Simulation summary

r²SCAN gives a film with its surfaces parallel to the (100) planes of TaVMo (around 8 Å in thickness, indices relative to the ordered structure's axes, outermost V exchanged for Cr) (remark: doubtful) a mean density of states in a window of roughly ±0.2 eV centred on E<sub>F</sub> of 0.760 states/eV per atom, a DOS spin polarization near E<sub>F</sub> of 25.75 % and a largest local magnetic moment (spin contribution) of 2.916 μ_B. GGA-PBEsol gives Ru<sub>2</sub>PtAl<sub>3</sub> (Cmmm, no. 65) a minimum optical phonon frequency ω<sub>min</sub> at the Γ point (imaginary modes negative) of 111.7 cm-1. HSE predicts that a Ga substitutional on Sc (GaSc) in monoclinic wolframite scandium orthoniobate (sublattice concentration 1/4) has an a of 4.753 Å, a b-axis length of 5.662 Å, a cell length c of 5.045 Å, a ⟨d⟩ from the doped site to its 6 NNs of 2.027 Å and a volumetric strain based on volume per atom of -2.113 %. r²SCAN predicts that Ca4PtAu (C2/c) has a mean atomic volume of 29.0 Å^3/atom. r²SCAN predicts that a (110)-oriented surface of Pt<sub>8</sub>Pd (I4/mmm, no. 139) (thickness t = 11.7 Å) has a specific surface energy of 2.06 J/m2. MS0 gives Nb<sub>5</sub>Fe (P4/mmm, no. 123) a mean density of states in a window of roughly ±0.4 eV centred on E<sub>F</sub> of 1.004 states/eV per atom, a DOS spin polarization near E<sub>F</sub> of 8.37 % and a largest local magnetic moment (spin contribution) of 1.569 μ_B. GGA-PBEsol gives Y<sub>3</sub>ScIr<sub>4</sub> (P4/mmm, no. 123) a minimum optical phonon frequency ω<sub>min</sub> at the Γ point (imaginary modes negative) of 53.83 cm-1. r²SCAN predicts that a (101)-oriented surface of EuRu<sub>2</sub>As<sub>2</sub> (I4/mmm, no. 139) (thickness t = 7.7 Å) has a mean density of states in a window of roughly ±0.2 eV centred on E<sub>F</sub> of 1.024 states/eV per atom, a DOS spin polarization near E<sub>F</sub> of 41.04 % and a largest local magnetic moment (spin contribution) of 6.483 μ_B. HSE gives Mg substituting for Ti in C54 TiSi2 (Fddd) (12.5% Mg) a mean density of states in a window of roughly ±0.4 eV centred on E<sub>F</sub> of 0.277 states/eV per atom. LDA gives ScZr<sub>2</sub>Fe (Pnma, no. 62) a mean density of states in a window of roughly ±0.4 eV centred on E<sub>F</sub> of 1.125 states/eV per atom. TM gives an Ir substitutional on Li (IrLi) in lithium niobite (LiNbO<sub>2</sub>) (P6<sub>3</sub>/mmc, no. 194) (25% Ir-doped) (remark: doubtful: the moment doesn't fit the electron count, so bands are partly filled on this k-mesh) a net μ<sub>spin</sub> per cell of 1.849 μ_B and a largest local magnetic moment (spin contribution) of 1.624 μ_B. r2SCAN+D4 gives La<sub>5</sub>Ag<sub>2</sub>In (I4/mcm, no. 140) a mean density of states in a window of roughly ±0.4 eV centred on E<sub>F</sub> of 1.204 states/eV per atom.